First-principles data

r2SCAN meta-GGA predicts that an O atom (bonded to 4 In; 3.54 Å from the defect) at an O vacancy (charge 0; the missing O was bonded to 1 In, 1 Ga and 1 Zn; nearest metals Ga at 1.5 Å, In at 1.9 Å, Zn at 3.0 Å, Zn at 3.4 Å and Zn at 3.7 Å) in low-density amorphous InGaZnO4 (5.24 g/cm³) (remark: such values missed their lab check; a learned potential made the glass) has a ¹⁷O quadrupole coupling C_Q (eQV_zz/h) of 2.03 MHz and a quadrupolar asymmetry parameter η_Q of 0.35.
DD-r2SCAN gives the Al_Hf–H_i complex in m-hafnium dioxide (net spin 1 μB at charge +1 and 0 μB at charge 0) (remark: the same atoms are lower as another defect; from an extrapolated curve; such values missed their lab check) a reorganisation energy λ for q = +1, starting at the q = 0 equilibrium geometry of 1.17 eV and a S (q = +1, from the q = 0 geometry) of 35.
r2SCAN + one-dimensional multiphonon theory with HSE06 coupling predicts that the P_Si–V_O complex in low quartz (silicon dioxide) (net spin 0 μB at charge +1 and 1 μB at charge 0, in a metastable form at charge 0) (remark: one vibration describes it poorly; from an extrapolated curve; such values missed their lab check badly, and real capture can be far faster) has a direct multiphonon electron capture cross-section at 300 K, charge state +1 of 2.8e-14 cm².
r2SCAN + Boltzmann transport with electron-phonon scattering predicts that P1 Pt1 Y1 in P-6m2 (remark: this method missed its lab check on Hall coefficients for a constant mean free path) has a low-field Hall coefficient R_0 for H ∥ a at T = 295 K of -1.36 ×10⁻¹⁰ m³/C, an initial slope dρ_H/dB of the ordinary Hall resistivity at 295 K for B ∥ c (negative if electron-like) of 13.9 ×10⁻¹⁰ m³/C, an ordinary ⟨R_H⟩ (295 K, B → 0, orientation average) of 3.72 ×10⁻¹⁰ m³/C and a lattice-scattering-limited Hall mobility at 295 K based on averages over directions of 14 cm2/V·s.
r2SCAN ΔSCF on r2SCAN+rVV10 geometries gives a Mo atom (in Cl4Mo; bonded to 4 Cl, and to Ru of the surface) of the adsorbed product of the step MoCl5 → MoCl4* + Cl* on clean Ru(0001) (coverage 0.99 per nm²) (remark: its lab check passed, but had no case like this; its calibration, in a metal, may not carry over; the product may have lower forms; about the mean of a spin-split line; less sure for a transition metal in a compound) an E_B(Mo 3d5/2) (E_F = 0, calibrated to one experimental line) of 228.25 eV.